Computed values

Within r2SCAN+SOC, I substituting for S (site 1 of 5) in ZrSn3S5Te3 (P3m1) (1 in 15) is found to have a density of states within about 0.4 eV of the Fermi energy of 0.237 states/eV per atom.

TaMoSi2C4 (P3m1) was studied in PET-OMat-S (machine-learned potential) (remark: without LO-TO splitting), where its highest phonon wavenumber at q = 0 (without LO–TO splitting) equals 787 cm-1.

The Mo_Si defect in xifengite (Fe5Si3) (1 out of 12) was studied in PBEsol, where its substitutional energy equals 2.78 eV.

The (110) face of MgInSnBi (P4mm, #99) (film 14.6 angstroms in thickness) was studied in LDA (remark: doubtful: it includes the strain energy of another functional's geometry), where its γ_surf equals 0.50 J/m^2.

The (10-10) face of MnHfF6 (R-3, #148) (film 6.7 angstroms in thickness) was studied in HISS, where its net magnetization equals 0.62 Bohr magnetons per atom.

A film, in (001) orientation, of Ir2In5 (thickness t ≈ 11 Å) was studied in PBEsol, where its E_vac − E_F equals 4.14 eV.

Within PBEsol, Co4PtAl5 (P4/mmm, #123) is found to have a heat of formation of -0.68 eV per atom.

A film, in (10-11) orientation, of MgPd6Ga8 (thickness t ≈ 12 Å (ordered-cell indices), In substitution at the outermost Ga sites) was studied in HSEsol, where its E_vac − E_F equals 4.36 eV.

Within PBEsol, the V_Ti (q = 0) defect (5-fold site) in ordered Ti5Ge1.5Si1.5 (P-62m, #189) (32-atom supercell, referenced to the pure elements) is found to have an E_f of 3.41 eV.

The (101) face of Mg2Sc2Ir4B (I4/mmm, #139) (film 18.7 angstroms in thickness) was studied in r2SCAN+SOC, where its density of states within about 0.2 eV of the Fermi energy equals 0.240 states/eV per atom.

The Pd_Al (q = 0) defect in FePd6Al (P4/mmm, #123) (32-atom simulation cell) was studied in SCAN+rVV10, where its density of states within about 0.4 eV of the Fermi energy equals 0.750 states/eV per atom, its spin polarisation of the electronic states near the Fermi level equals -23.65 %, its M_tot per cell equals 18.75 μ_B and its highest spin moment of any atom equals 3.494 μ_B.

Within PBEsol, the Sc_La (q = 0) defect in LaScO3 (P2_1/m, #11) (30-atom supercell, referenced to the pure elements) is found to have an E_f of 1.02 eV.

Within HSE06, an atomically thin sheet of SrGe2P2 (R-3m, #166) (thickness of 2 layers) is found to have an ionization potential of 4.04 eV.

Within PBEsol, the (10-10) face of CaCuBi (P6_3mc, #186) (film 8.0 angstroms in thickness) is found to have an electron affinity of 3.79 eV.

The V_Mg (q = 0) defect (6-fold site) in Mg5AuZn2 (Fmmm, #69) (32-atom supercell, referenced to the pure elements) was studied in PET-MAD-S 1.6 (machine-learned potential), where its E_f equals 0.83 eV.

Within PBEsol, Sb substituting for Te (next to 3 Pb and 3 Sn) in Pb3Sn2HgTe6 (P-1) (1 in 18) is found to have a substitutional energy of 0.88 eV.